{"compound": "Tl2Zn2Si8O19", "space_group": "C2", "method": "r²SCAN", "E above hull [meV per atom]": 4, "cohesive energy [eV per atom]": 5.82, "ρ_calc [g cm⁻³]": 4.20, "DFT+SOC formation energy [eV per atom]": -2.631}
{"compound": "BaIn6", "space_group": "Cmcm", "method": "r²SCAN", "reflectance at 450 nm [%]": 68, "reflectance at 550 nm [%]": 67, "reflectance at 633 nm [%]": 66, "reflectance at 650 nm [%]": 66}
{"compound": "BaSr3S4", "space_group": "P4/mmm", "method": "r2SCAN+rVV10", "electron effective mass in the ab plane [m₀]": 0.35, "electron effective mass along [001] [m₀]": 1.1}
{"compound": "Ba2PdAuP2", "space_group": "P-6m2", "method": "r2SCAN+rVV10", "absorption cross section per unit volume of a small sphere in water from 400 to 700 nm [μm²/μm³]": 18, "absorption cross section per unit volume of a small sphere in water from 700 to 1350 nm [μm²/μm³]": 9.6}
{"compound": "RbK2LiCl4", "space_group": "Cmcm", "method": "r2SCAN+SOC", "spin-orbit-induced spin splitting in the valence band [meV]": 0.00, "spin-splitting parameter α of the valence band [eV Å]": 0.00, "SOC-induced conduction-band spin splitting [meV]": 0.00, "conduction-band spin-splitting constant α [eV Å]": 0.00}
{"compound": "CaYb(CN2)Br2", "space_group": "Cm", "method": "r²SCAN", "calculated min. direct gap [eV]": 1.17, "calculated E_gap with SO coupling [eV]": 0.66}
{"compound": "SrMnCl5", "space_group": "C2/c", "method": "r2SCAN+U+rVV10", "m*_DOS (electrons) [m₀]": 12, "N_C (300 K) [cm⁻³]": 1e+21, "energy difference from the first conduction band to the next with the same spin [eV]": 0.00, "hole effective mass [m₀]": 1.7, "hole DOS mass m_dh [m₀]": 6.1, "effective DOS N_v (T = 300 K) [cm⁻³]": 3.8e+20}
{"compound": "Zr3V2Ga6", "space_group": "Pmmn", "method": "r²SCAN", "formation energy [eV per atom]": -0.57}
{"compound": "Ca2FeAlPO3", "space_group": "P4/nmm", "method": "HSE06", "average electron effective mass [m₀]": 0.79}
{"compound": "NaCu2TaS4", "space_group": "Ama2", "method": "r²SCAN", "V/N [Å3/atom]": 24.1}
{"compound": "CmCr2B6", "space_group": "Immm", "method": "r²SCAN", "Cm 6d PDOS per atom integrated over occupied states": 2.1, "centroid of the occupied Cm 6d PDOS (E_F = 0) [eV]": -4.33, "Cm 5f PDOS per atom integrated over occupied states": 7.2, "centroid of the occupied Cm 5f PDOS (E_F = 0) [eV]": -2.99, "n(Cr 3d) per atom summed over filled states": 5.1, "occupied Cr 3d band centre relative to E_F [eV]": -2.91}
{"compound": "CaScAl", "space_group": "P63/mmc", "method": "r²SCAN", "color coordinate L*": 80, "redness (a*)": -4, "CIELAB b*": 15, "chroma C*": 15}
{"compound": "Ti3SiC", "space_group": "Pnma", "method": "r²SCAN", "shear modulus [GPa]": 119, "tensile modulus [GPa]": 289, "Poisson's ratio": 0.21, "ρ_calc [g cm⁻³]": 4.54, "incompressibility K [GPa]": 169, "universal anisotropy index A^U": 0.40}
{"compound": "C32H24N6O2", "space_group": "P-1", "method": "r2SCAN+rVV10", "average Bader charge of C [e]": 0.26, "average Bader charge of H [e]": 0.07, "average Bader charge of O [e]": -1.16, "average Bader charge of N [e]": -1.29}
{"compound": "MnSn2", "space_group": "I4/mcm", "method": "r²SCAN", "average Bader charge of Mn [e]": 0.28, "average Bader charge of Sn [e]": -0.14}
{"compound": "NdPtGa", "space_group": "Pnma", "method": "r²SCAN", "unscreened Drude plasma frequency ħω_p [eV]": 3.63, "unscreened plasma energy (minimum over polarisation directions) [eV]": 2.98, "energy of the lowest-lying plasmon [eV]": 14.05, "negative of the ratio of the real to the imaginary part of the permittivity at 633 nm": 0.28, "absorptance averaged over the solar spectrum in the opaque limit [%]": 40, "luminous transmittance T_lum for a 10 nm thin film [%]": 33}